Computed values

When SnReSe4 in P-3m1, No. 164 (0.5 GPa) is calculated with rev-vdW-DF2, the density of states within about 0.2 eV of the Fermi level is 0.463 states/eV per atom, the spin polarisation near the Fermi level is 51.20 % and the largest spin moment on one atom is 0.868 μB.

We ran DFT (LDA) on RbCuGaN2 in P-4m2, No. 115 (at the lattice parameters of RbCuAlN2) and found that its density of states within about 0.2 eV of the Fermi level is 0.272 states/eV per atom, its spin polarisation near the Fermi level is -22.18 % and its largest spin moment on one atom is 0.355 μB.

We ran BLYP on Cd2BiAsTe6 in P31m, No. 157 and found that its density of states within about 0.2 eV of the Fermi level is 0.588 states/eV per atom.

When W in Im-3m (-4.5% biaxial strain in the (001) plane) is calculated with WC, the density of states within about 0.2 eV of the Fermi level is 0.520 states/eV per atom and the mean Fermi velocity is 8.208 10⁵ m/s.

When Rb4VS4 in P-43m, No. 215 is calculated with DFT-r2SCAN, the density of states within about 0.2 eV of the Fermi level is 0.579 states/eV per atom, the spin polarisation near the Fermi level is 100 % and the largest spin moment on one atom is 1.079 μB.

When MgW2 in Fd-3m, No. 227 is calculated with DFT-r2SCAN, the density of states within about 0.2 eV of the Fermi level is 0.951 states/eV per atom, the shear modulus (Hill average) is 67.54 GPa, the Young's modulus (Hill average) is 179.3 GPa, the elastic constant C11 is 239.2 GPa, the elastic constant C12 is 140.6 GPa and the elastic constant C44 is 83.39 GPa.

When SrZrGe2Si2 in Imm2 is calculated with DFT-PBE, the density of states within about 0.2 eV of the Fermi level is 0.367 states/eV per atom.

When dhcp aluminium in P63/mmc, No. 194 (6 GPa) is calculated with DFT-r2SCAN, the density of states within about 0.2 eV of the Fermi level is 0.346 states/eV per atom and the mean Fermi velocity is 13.65 10⁵ m/s.

When D022 tantalum trialuminide (at the lattice parameters of MoAl3) is calculated with WC, the density of states within about 0.2 eV of the Fermi level is 0.147 states/eV per atom.

When SrY2CoO5 in Immm, No. 71 (biaxially strained by +2.4% in the (001) plane) is calculated with DFT-PBEsol, the density of states within about 0.2 eV of the Fermi level is 0.196 states/eV per atom, the spin polarisation near the Fermi level is -55.04 %, the energy relative to the unstrained cell is 12.98 meV/atom and the mean in-plane stress, positive in tension is 6.500 GPa.

When Zr3CrN4 in Pm-3m, No. 221 (at the lattice parameters of HfZr3N4) is calculated with DFT-PBE, the density of states within about 0.2 eV of the Fermi level is 0.316 states/eV per atom, the spin polarisation near the Fermi level is 12.40 % and the largest spin moment on one atom is 3.510 μB.

When Co2Ni3Al5 in Cmmm, No. 65 is calculated with DFT-r2SCAN, the density of states within about 0.2 eV of the Fermi level is 0.423 states/eV per atom.

When Ga2AsSb in Cm (on the lattice of Al2AsSb) is calculated with DFT-PBEsol, the density of states within about 0.2 eV of the Fermi level is 0.354 states/eV per atom.

We ran DFT-PBE on manganese gallium nitride in Pm-3m, No. 221 and found that its density of states within about 0.2 eV of the Fermi level is 0.725 states/eV per atom, its spin polarisation near the Fermi level is -29.76 % and its largest spin moment on one atom is 1.035 μB. In the lab, it shows an ordered moment of 2.34 μB (cubic, for Mn, 4.2 K).

When Re2S3Te in P3m1, No. 156 is calculated with DFT-PBEsol, the density of states within about 0.2 eV of the Fermi level is 0.791 states/eV per atom, the spin polarisation near the Fermi level is 6.94 % and the largest spin moment on one atom is 0.305 μB.

We ran DFT (LDA) on Ag2Cu3NiSn2 in R3m (at 3 GPa) and found that its density of states within about 0.2 eV of the Fermi level is 0.336 states/eV per atom.

We ran rSCAN on MoAs in P63/mmc (on the lattice of CrAs) and found that its density of states within about 0.2 eV of the Fermi level is 1.100 states/eV per atom and its mean Fermi velocity is 3.295 10⁵ m/s.

We ran PBE+D3(BJ) on 1T-niobium(IV) telluride in P-3m1, No. 164 (under +3.38% shear between [1-100] and [0001]) and found that its density of states within about 0.2 eV of the Fermi level is 0.650 states/eV per atom, its mean Fermi velocity is 4.608 10⁵ m/s, its energy relative to the unstrained cell is 2.325 meV/atom and its shear stress is 0.863 GPa.

When CsCl-type ruthenium monosilicide is calculated with DFT-PBE (remark: doubtful), the density of states within about 0.2 eV of the Fermi level is 0.141 states/eV per atom.

We ran optB88-vdW on Cs2MnFeS4 in Imm2, No. 44 (biaxially strained by -2% in the (001) plane) (remark: not the ground state; doubtful) and found that its density of states within about 0.2 eV of the Fermi level is 0.293 states/eV per atom and its spin polarisation near the Fermi level is 2.29 %.

We ran RPBE on indium(II) sulfide in Pnma, No. 62 and found that its density of states within about 0.2 eV of the Fermi level is 0.212 states/eV per atom.

When CdSnSSe in P4/mmm, No. 123 (1 GPa) is calculated with DFT-PBE, the density of states within about 0.2 eV of the Fermi level is 0.183 states/eV per atom and the mean Fermi velocity is 7.312 10⁵ m/s.

We ran DFT-r2SCAN on NiAgCu2 in P4mm (remark: doubtful) and found that its density of states within about 0.2 eV of the Fermi level is 0.493 states/eV per atom.

When HfNbC2 in P4/mmm, No. 123 is calculated with WC, the density of states within about 0.2 eV of the Fermi level is 0.305 states/eV per atom and the mean Fermi velocity is 6.980 10⁵ m/s.

We ran PBE+D3(BJ) on AlIn3N2As2 in Pm, No. 6 (uniaxial [100] strain of -1.5%) and found that its density of states within about 0.2 eV of the Fermi level is 0.136 states/eV per atom, its energy relative to the unstrained cell is 0.512 meV/atom and its uniaxial stress, positive in tension is -0.557 GPa.

When PdMnSi in P-62m, No. 189 (at the lattice parameters of NbMnSi) is calculated with DFT-PBEsol, the density of states within about 0.2 eV of the Fermi level is 0.653 states/eV per atom, the spin polarisation near the Fermi level is -46.50 % and the largest spin moment on one atom is 2.573 μB.

When NiAs-type molybdenum mononitride is calculated with r2SCAN+rVV10, the density of states within about 0.2 eV of the Fermi level is 0.459 states/eV per atom and the mean Fermi velocity is 7.169 10⁵ m/s.

We ran WC on CuAl3 in Pm-3m and found that its density of states within about 0.2 eV of the Fermi level is 0.349 states/eV per atom.

When InCuH2O2 in P-4m2 (at 4 GPa) is calculated with r2SCAN+rVV10 (remark: doubtful), the density of states within about 0.2 eV of the Fermi level is 0.077 states/eV per atom.

When a sheet of Cu2Sb2Se5 (+2% biaxial strain in its plane) is calculated with vdW-DF-cx, the density of states within about 0.2 eV of the Fermi level is 0.695 states/eV per atom.

When Hf2ZrTi2N5 in Imm2 (+0.8% biaxial strain in the (100) plane) is calculated with DFT (LDA), the density of states within about 0.2 eV of the Fermi level is 0.366 states/eV per atom, the energy relative to the unstrained cell is 2.566 meV/atom and the mean in-plane stress, positive in tension is 4.729 GPa.

When GaTaCGe in R3m (on the lattice of GaVCGe) is calculated with DFT-PBEsol, the density of states within about 0.2 eV of the Fermi level is 0.546 states/eV per atom and the mean Fermi velocity is 4.471 10⁵ m/s.